First-principles data

DFT-r2SCAN gives VMn3Co4 (I4/mmm) a vanadium 3d density of states at the Fermi energy per eV per vanadium atom of 0.35, a manganese 3d density of states at the Fermi energy per eV per manganese atom of 0.14 and a cobalt 3d density of states at the Fermi energy per eV per cobalt atom of 0.083.

r2SCAN+rVV10 gives C$_{17}$H$_{16}$BrNO$_{3}$S (P$\bar{1}$, #2) an electron band mass of 28.00 m_0.